Calculated properties

Q: What does r2SCAN give for VSb(SeO3)4 (P21/c)?
A: The calculated electronic band gap is 1.03 eV.